Pt4 Se5 Te5 Ti1 (P3m1), substitutional Br impurity at the Te site (Br<sub>Te</sub>) (site 2 of 5), 1 of 15 replaced by MS0 -> mean density of states in a window of roughly ±0.4 eV centred on E<sub>F</sub> 0.360 states/eV per atom, spin polarisation of the electronic states near the Fermi level 7.79 %, net spin magnetic moment per cell 0.281 μB, largest on-site spin moment 0.121 μB
In2 Pt1 Y6 (P-62m), neutral In-site vacancy (V<sub>In</sub>), 27-atom supercell by DFT-HSE06 -> mean density of states in a window of roughly ±0.4 eV centred on E<sub>F</sub> 1.050 states/eV per atom
ZrCu4Al (F-43m) by DFT-r2SCAN -> mean density of states in a window of roughly ±0.4 eV centred on E<sub>F</sub> 0.517 states/eV per atom
TiTa2Nb3C3 (R3), Hf substituting for Ti, 1 in 4 by DFT-HSE06 -> mean density of states in a window of roughly ±0.4 eV centred on E<sub>F</sub> 0.387 states/eV per atom
NbSn2S6, Sb substituting for Sn in a sheet, 1 in 8 by r²SCAN-L -> mean density of states in a window of roughly ±0.4 eV centred on E<sub>F</sub> 0.207 states/eV per atom
Au1 In1 Sc1 (P-62m), neutral Sc-site vacancy (V<sub>Sc</sub>), 27-atom supercell by DFT-r2SCAN -> mean density of states in a window of roughly ±0.4 eV centred on E<sub>F</sub> 0.425 states/eV per atom
Ru6 Si1 V5 (Cmmm) by N12 -> mean density of states in a window of roughly ±0.4 eV centred on E<sub>F</sub> 1.142 states/eV per atom
Ca4 Ge4 In1 Sn1 (P4/m) by BEEF-vdW -> mean density of states in a window of roughly ±0.4 eV centred on E<sub>F</sub> 0.468 states/eV per atom
Hf1 Mg2 Rh4 Zr1 (P4/mmm) by DFT-HSE06 -> mean density of states in a window of roughly ±0.4 eV centred on E<sub>F</sub> 0.189 states/eV per atom
Sc4SbS3 (P63/mmc) by DFT (LDA) -> mean density of states in a window of roughly ±0.4 eV centred on E<sub>F</sub> 0.494 states/eV per atom
ScZrSnC (P-6m2), P substituting for C, 1 in 8 by r²SCAN+D3(BJ) -> mean density of states in a window of roughly ±0.4 eV centred on E<sub>F</sub> 0.333 states/eV per atom
Ca3 Pt1 Zn8 (R-3m) by DFT-HSE06 -> mean density of states in a window of roughly ±0.4 eV centred on E<sub>F</sub> 0.352 states/eV per atom